DFT results

| crystal | symmetry | system | method | remark | result |
|---|---|---|---|---|---|
| orthorhombic Ag<sub>2</sub>InGaTe<sub>4</sub> | Ama2 | (001) biaxial strain, ε = +1% | PET-OMAD-S (machine-learned potential) | - | energy relative to the unstrained cell 0.730 meV/atom; mean in-plane stress, positive in tension 0.366 GPa |
| orthorhombic ordered Hf<sub>0.5</sub>Zr<sub>0.5</sub>O<sub>2</sub> | Pmmn | (001) biaxial strain, ε = +2.4% | MACE-MPA-0 (machine-learned potential) | - | energy relative to the unstrained cell 21.45 meV/atom; mean in-plane stress, positive in tension 12.03 GPa |
| GaAlPSb | Pmm2 | +2% biaxial strain in the (010) plane | GGA-PBEsol | - | energy relative to the unstrained cell 8.078 meV/atom; mean in-plane stress, positive in tension 2.610 GPa |
| trigonal NbWCN | P3m1 | +2.4% biaxial strain parallel to (0001), zero out-of-plane strain | GGA-PBE | doubtful | energy relative to the unstrained cell 27.37 meV/atom |